Computed values

Formula  Symmetry  System  Theory  Result
HfZr4Se5Te5  P3m1  +3% uniaxial strain along [1-100], other dimensions held  rev-vdW-DF2  theoretical energy band gap 0.00 eV
HfTi<sub>2</sub>SiC<sub>4</sub>  P3m1  -  PET-OMAD-S (machine-learned potential)  formation energy -0.12 eV/atom